Simulation summary

Q: What does r²SCAN give for a (107)-oriented Fe5Ni4 surface (I4/mmm)?
A: The vacuum work function is 4.7 eV.

Q: What does r²SCAN give for the (112) surface of Pt2MnAl (I4/mmm)?
A: The vacuum work function is 4.8 eV.

Task: estimate the RPBE result for a (21-30)-oriented PtTl surface (P63/mmc).
Answer: vacuum work function 4.2 eV

Q: What does r²SCAN give for a (20-25)-oriented Sm2FeIr3 surface (R-3m)?
A: The vacuum work function is 3.4 eV.

Task: estimate the r²SCAN result for a (110)-oriented α-Zr5Si4 surface.
Answer: vacuum work function 3.4 eV

Q: What does r²SCAN give for the (31-2) surface of Pd6CuSb (C2/m)?
A: The vacuum work function is 4.9 eV.

Q: What does r²SCAN give for the (111) surface of ZrPdAs (Pmmn)?
A: The vacuum work function is 3.7 eV.

Q: What does r2SCAN+rVV10 give for a (013)-oriented Sr4GaSb surface (Pnma)?
A: The vacuum work function is 2.5 eV.

Q: What does r2SCAN+rVV10 give for a (01-18)-oriented Ho4Se3 surface (R-3m)?
A: The vacuum work function is 2.9 eV.

Task: estimate the r²SCAN result for the (10-2) surface of LiCdGe (P21/c).
Answer: vacuum work function 3.5 eV

Q: What does r²SCAN give for a (114)-oriented Mn3Co4Ga surface (I4/mmm)?
A: The vacuum work function is 4.5 eV.

Q: What does r²SCAN give for a (0001)-oriented Zr5GaSn3 surface (P63/mcm)?
A: The vacuum work function is 3.5 eV.

Experiment gives Cr5B3 (I4/mcm) a work function of 2.72 eV (thermionic emission).
Task: estimate the r²SCAN result for a (102)-oriented Cr5B3 surface (I4/mcm) (nonmagnetic calculation).
Answer: vacuum work function 4.7 eV

When the (100) surface of HfC (Fm-3m) is measured, the work function is 3.26 eV (single crystal, (100) face, cold field emission tip, from FN slope and energy distribution, field emission FN plot).
Task: estimate the r²SCAN result for the (100) surface of rock-salt HfC (Fm-3m).
Answer: vacuum work function 4.2 eV

Task: estimate the r²SCAN result for a (4-1-32)-oriented Sr12CaAu7 surface (R-3).
Answer: vacuum work function 2.6 eV

Q: What does r²SCAN give for a (110)-oriented Pr2CdSi2 surface (P4/mbm)?
A: The vacuum work function is 3.5 eV.